Calculated properties

tetragonal Sc₃NiIn₂ (P4/mmm)
functional: r2SCAN meta-GGA
mass density: 5.833 g/cm³
mean nearest-neighbor separation: 2.925 Å
a-axis length: 3.226 Å
c lattice constant: 11.57 Å
average distance from the In site to its 14 nearest neighbors: 3.273 Å

tetragonal Ga₂BP₃ (I4̄m2)
functional: DFT (PBEsol)
mass density: 3.967 g/cm³
mean nearest-neighbor separation: 2.190 Å
a-axis length: 3.592 Å
c lattice constant: 15.78 Å
average distance from the Ga site to its 4 nearest neighbors: 2.304 Å

monoclinic Fr₂NbSeI₃Cl₂ (Cm)
functional: r2SCAN meta-GGA
mass density: 4.863 g/cm³
mean nearest-neighbor separation: 2.896 Å
a-axis length: 11.47 Å
unit-cell parameter b: 11.11 Å
c lattice constant: 8.109 Å
angle between the a and c axes of the conventional cell: 135.0 °

orthorhombic ordered Al₀.₅Ga₀.₅N (Pmc2₁)
functional: r2SCAN meta-GGA
mass density: 4.756 g/cm³
mean nearest-neighbor separation: 1.902 Å
Al–neighbour distance averaged over the 4 closest atoms: 1.891 Å
Ga–neighbour distance averaged over the 4 closest atoms: 1.949 Å

tetragonal YLuHgO₂ (I4mm)
functional: r2SCAN meta-GGA
mass density: 9.209 g/cm³
mean nearest-neighbor separation: 2.432 Å
a-axis length: 3.920 Å
c lattice constant: 11.65 Å
average distance from the Hg site to its 22 nearest neighbors: 3.564 Å

monoclinic Ba₃SrAg₄Te₆ (Cm)
functional: HSE06 hybrid DFT
mass density: 6.082 g/cm³
mean nearest-neighbor separation: 3.038 Å
a-axis length: 17.22 Å
unit-cell parameter b: 4.651 Å
c lattice constant: 13.62 Å
angle between the a and c axes of the conventional cell: 121.9 °

monoclinic PdGeS₄ (C2/m)
functional: r2SCAN+D3(BJ)
mass density: 4.465 g/cm³
mean nearest-neighbor separation: 2.376 Å
a-axis length: 11.27 Å
unit-cell parameter b: 3.455 Å
c lattice constant: 5.963 Å
angle between the a and c axes of the conventional cell: 100.2 °

monoclinic VSi₃C₄ (Cm)
functional: r2SCAN meta-GGA
mass density: 3.542 g/cm³
mean nearest-neighbor separation: 1.895 Å
a-axis length: 10.42 Å
unit-cell parameter b: 3.093 Å
c lattice constant: 5.408 Å
angle between the a and c axes of the conventional cell: 99.72 °

hexagonal Zr₄CdSiC₂ (P6̄m2)
functional: DFT (PBEsol)
mass density: 6.538 g/cm³
mean nearest-neighbor separation: 2.458 Å
a-axis length: 3.294 Å
c lattice constant: 14.31 Å
average distance from the Cd site to its 12 nearest neighbors: 3.228 Å

tetragonal GePb₄C₄Sn (I4̄)
functional: r2SCAN meta-GGA
mass density: 8.783 g/cm³
mean nearest-neighbor separation: 2.301 Å
a-axis length: 8.598 Å
c lattice constant: 5.464 Å
Pb–neighbour distance averaged over the 3 closest atoms: 2.331 Å

tetragonal Zr₈Pt₂CuNi (I4/mmm)
functional: r2SCAN meta-GGA
mass density: 8.809 g/cm³
mean nearest-neighbor separation: 2.861 Å
a-axis length: 4.663 Å
c lattice constant: 21.54 Å
Cu–neighbour distance averaged over the 8 closest atoms: 2.845 Å
Ni–neighbour distance averaged over the 8 closest atoms: 2.845 Å

PbB2ZrS6 (R-3)
functional: r2SCAN meta-GGA
mass density: 3.833 g/cm³
mean nearest-neighbor separation: 2.006 Å
a-axis length: 6.182 Å
c lattice constant: 20.12 Å
mean nearest-neighbor distance dNN(S): 1.816 Å